Computed values

Within r2SCAN, PbNbF6 (C2/m) is found to have a me* (25° from c*) of 6.5 m_e, an electron effective mass me* along the b direction of 8.2 m_e and an effective electron mass at 4° to the [10−1] direction of 12 m_e.
NZP-type rubidium zirconium phosphate was studied in r2SCAN, where its me* in the ab plane equals 7.3 m_e and its electron m* (∥ c) equals 4.1 m_e.
Within r2SCAN, CeTh3S8 (I4/mmm, #139) is found to have a me* in the ab plane of 10 m_e.
CaYCuS3 (Pnma, #62) was studied in r2SCAN, where its electron effective mass me* along the b direction equals 0.34 m_e, its electron effective mass me* along the a direction equals 1.0 m_e and its electron m* (∥ c) equals 2.7 m_e.
Within r2SCAN+rVV10, Cs3SiS3 (C2/m, #12) is found to have an effective electron mass at 5° to the [10−1] direction of 0.52 m_e, an electron effective mass me* along the b direction of 0.60 m_e and an effective electron mass at 10° to the [101] direction of 4.1 m_e.
caustic potash (KOH) (P2_1/c, #14) was studied in r2SCAN, where its effective electron mass along a* equals 0.47 m_e, its electron m* (∥ c) equals 0.47 m_e and its electron effective mass me* along the b direction equals 0.47 m_e.
lead monotelluride (PbTe) (Cm, #8) was studied in r2SCAN+rVV10, where its me* (6° from c*) equals 0.20 m_e, its electron effective mass me* along the b direction equals 0.38 m_e and its me* at 6° from a equals 0.39 m_e. Experimentally, PbTe (halite, Fm-3m) has an electron mass of 0.21 m_e (density-of-states).
AgScP2Se6 (P-31c, #163) was studied in r2SCAN+rVV10, where its me* in the ab plane equals 2.1 m_e and its electron m* (∥ c) equals 6.2 m_e.
Rb2CaPu3O12 (C2, #5) was studied in r2SCAN, where its electron effective mass me* along the b direction equals 6.0 m_e and its me* (21° from c*) equals 37 m_e.
Within r2SCAN+rVV10, CaLaAsS (R3m, #160) is found to have a me* in the ab plane of 0.36 m_e and an electron m* (∥ c) of 0.34 m_e.
Ba4Mn3O10 (Cmce, #64) was studied in r2SCAN+U, where its electron effective mass me* along the a direction equals 10 m_e and its electron m* (∥ c) equals 16 m_e.
K3NbO(AsO4)2 (Pnma, #62) was studied in r2SCAN, where its electron effective mass me* along the b direction equals 0.75 m_e.